Computed values

PBEsol+DMFT gives the (1 0 0) surface of CaMn2NP (No. 63) (3.6 Å film) a highest long-lived on-site d-electron moment in the paramagnetic (PM) phase of 3.899 μB and a maximum instantaneous local moment of a d shell of 4.008 μB.